First-principles data

Compound; Symmetry; Functional; Heat of formation [eV atom⁻¹]
ZrTi3O2S2; P3m1; DFT-HSE06; -1.8